First-principles data

r2SCAN+rVV10 gives C16H14S4 in P21/c a computed E$_{gap}$ of 2.02 eV. r2SCAN+rVV10 predicts that C$_{6}$H$_{4}$N$_{4}$O$_{3}$Zn in P2$_{1}$/c has a computed E$_{gap}$ of 3.26 eV. DFT-r2SCAN gives Li4DyY3S8 in R-3m (remark: 4f levels left out) a computed E$_{gap}$ of 2.36 eV. DFT-r2SCAN gives ZrTi2Mn in P4/mmm a computed E$_{gap}$ of 0.00 eV. DFT-r2SCAN gives Na$_{3}$PrB$_{2}$O$_{6}$ in P2$_{1}$/c (remark: 4f levels left out) a computed E$_{gap}$ of 4.51 eV. DFT-HSE06 gives Rb2Mo2O7 in Ama2 a computed E$_{gap}$ of 4.84 eV. DFT-r2SCAN predicts that Ga$_{3}$Au$_{8}$Ca$_{3}$ in C2/m has a computed E$_{gap}$ of 0.00 eV. DFT-HSE06 gives Ir$_{3}$LaBa$_{2}$O$_{12}$ in R-3m a computed E$_{gap}$ of 0.00 eV. DFT-HSE06 predicts that Rb4U3PuSe8 in R-3m has a computed E$_{gap}$ of 0.71 eV. DFT-HSE06 predicts that Ag$_{2}$Br$_{2}$Cl in C2/c has a computed E$_{gap}$ of 0.00 eV. DFT-r2SCAN predicts that Pd$_{4}$SrBa$_{5}$ in C2/m has a computed E$_{gap}$ of 0.00 eV. DFT-r2SCAN gives MnFe2 in I4/mmm a computed E$_{gap}$ of 0.00 eV. DFT-HSE06 gives La$_{2}$Ge$_{2}$Si in C2/m a computed E$_{gap}$ of 0.00 eV. DFT-HSE06 predicts that SbP2O7 in Pna21 has a computed E$_{gap}$ of 3.98 eV. DFT-HSE06 predicts that SnZr$_{4}$Te$_{5}$ in C2/m has a computed E$_{gap}$ of 0.00 eV. DFT-HSE06 gives SmSeO$_{3}$Cl in Pnma (remark: 4f levels left out) a computed E$_{gap}$ of 6.04 eV.